Calculated properties

[HSE06 hybrid DFT] Pb3 Se1 Sn2 Te4(100) slab (space group Imm2), t_film = 8.9 Å: γ_surf = 0.2 J/m^2
[r2SCAN meta-GGA] hexagonal tricobalt nitride, As_N center, 1 out of 6: cell parameter a = 4.639 angstrom, c lattice constant = 4.421 angstrom, average of the 6 shortest interatomic distances from the doping site = 2.268 angstrom, change in cell volume per atom = 8.245 %